At the at 1064 nm, r2SCAN carried to HSE06's gap by Miller's rule level, ScSbO3 [R3m] (wavelength: 1064) shows a highest phase-matchable effective SHG coefficient at 1064 nm of 4.11 pm/V, a phase-matched figure of merit d_eff²/n³ at 1064 nm of 1.91 pm²/V², a Kurtz–Perry effective NLO coefficient dKP at a fundamental wavelength of 1064 nm of 4.62 pm/V and a maximum SHG coefficient d for parallel pump and harmonic polarizations at 1064 nm of 6.08 pm/V.

At the r2SCAN+rVV10 level, Na4WMo3O14 [P1] shows a cell volume per atom of 12.3 Å3/atom.

According to r2SCAN+rVV10, BaAl4O7 [Pnma] has a net magnetization of 0.00 μ_B/atom.

At the DFT-HSE06 level, HfSe3 [P21/m] shows a computed band gap Eg of 0.95 eV. Experimentally, it has an optical gap of 1.02 eV (ZrSe3 type, diffuse reflectance spectroscopy).

According to PBEsol, harmonic, PdAs [Fm-3m] has a PBEsol frequency of the lowest zone-center optical mode (imaginary given as negative) of 115 1/cm, a highest Γ-point phonon frequency without LO-TO splitting (PBEsol) of 115 1/cm, a PBEsol-calculated frequency of the lowest-lying cell-doubling phonon (negative for an unstable mode) of -93 1/cm, a PBEsol minimum phonon frequency ω_min (negative if imaginary, otherwise set to 0) of -93 1/cm and a highest phonon frequency calculated with PBEsol of 175 1/cm.

According to DFT-HSE06, LaTaON2 [Imma] has a computed band gap Eg of 1.36 eV. Experimentally, LaTaON2 (phase not stated) has an optical gap of 2.0 eV (powder, diffuse reflectance onset).

According to r2SCAN+rVV10, Li3AuS2 [P42/mcm] has a DOS effective mass of electrons mde of 0.75 m_0, a lightest principal electron mass of 0.45 m_0, an electron effective mass in the heaviest direction of 0.46 m_0, an energy of the next band above the CBM at the same k-point, relative to the CBM of 0.00 eV, a hole DOS mass of 1.13 m_0 and a mh* along the lightest direction of 0.23 m_0.

At the a learned potential, quasi-harmonic to first order, on a structure that the potential relaxed and DFT didn't level, La4Ge3 [I-43d] shows a linear thermal expansion coefficient αc at 300 K calculated with a machine learning interatomic potential of 8.6 ppm/°C.

According to r2SCAN+rVV10, Ti7C4O4 [P-3m1] has an intraband plasma frequency maximised over crystal directions of 4.18 eV and a plasma frequency anisotropy (ωp,max − ωp,min) of 3.76 eV.

At the r2SCAN+rVV10 level, KBiF4 [P4/mmm] shows a formation energy from the elements of -2.81 eV atom⁻¹.

At the BEEF-vdW level, D023 Pd3In shows a crystal density of 10.66 g/cc and a DOS at EF of 0.21 per eV per atom.

At the DFT-r2SCAN level, FrHBr2 [C2/m] shows a net magnetization of 0.00 μ_B/atom.

According to DFT-r2SCAN, calcium metavanadate [C2/m] has a crystal density of 3.10 g/cc, an energy relative to competing phases of -12 meV/atom and a cohesion energy of 5.98 eV atom⁻¹.

According to r2SCAN, static, by perturbation theory, LiCdBS3 [P1] has a powder average of the second-order non-linear coefficient d at zero frequency of 14.12 pm/V and a maximum static SHG coefficient for parallel polarizations of 22.93 pm/V.

At the r2SCAN+rVV10 level, Mn3GeTe4 [R-3m] shows a largest atomic magnetic moment of 4.37 Bohr magnetons, a magnetic polarization J of 0.00 T and a lowest energy among non-FM spin configurations, referenced to FM of -111 meV per magnetic atom.

According to DFT-r2SCAN, Y3Rh [Pnma] has a crystal density of 5.63 g/cc, an energy relative to competing phases of -7 meV/atom, a cohesion energy of 4.97 eV atom⁻¹ and a DOS at EF of 0.91 per eV per atom.

At the DFT-HSE06 level, magnesium indium selenide [R-3m] shows a computed band gap Eg of 1.27 eV.

According to r2SCAN with spin-orbit coupling, Ca2AuN [Cmcm] has an E_inv (r2SCAN, negative for inverted bands) of 1.47 eV.

According to DFT-HSE06, orthorhombic CaTiO3 [Pnma] has a formation energy from the elements of -3.27 eV atom⁻¹. In experiments on it, the formation enthalpy is -1660.6 kJ/mol (orthorhombic perovskite, 298 K).

According to a learned potential, Reuss's bound at 300 K, on a structure that the potential relaxed and DFT didn't, PrMgAu2 [P63/mmc] has a MLIP-predicted bulk modulus (Reuss average) at 300 K of 85.5 GPa.

At the DFT-r2SCAN level, K2LuZn3Ge3 [P3m1] shows a crystal density of 5.00 g/cc, an energy relative to competing phases of 50 meV/atom, a cohesion energy of 2.77 eV atom⁻¹ and a DOS at EF of 0.26 per eV per atom.

At the DFT-r2SCAN level, Cs2NbOF5 [I4mm] shows a cell volume per atom of 21.6 Å3/atom.

According to DFT-HSE06, RbKTeSe2 [Cm] has a net magnetization of 0.00 μ_B/atom.

At the DFT-r2SCAN level, Ca2MgCd [Fm-3m] shows a net magnetization of 0.00 μ_B/atom.